Simulation summary

Crystal; Space group; Functional; Voigt–Reuss–Hill shear modulus [GPa]; Young's modulus (Voigt–Reuss–Hill average) [GPa]; Elastic stiffness c11 [GPa]; Elastic stiffness c12 [GPa]; Elastic stiffness c13 [GPa]; Elastic stiffness c33 [GPa]
YFeC2 (yttrium iron carbide); P4/nmm; DFT-PBEsol; 92.34; 239.5; 308.2; 153.9; 123.4; 350.0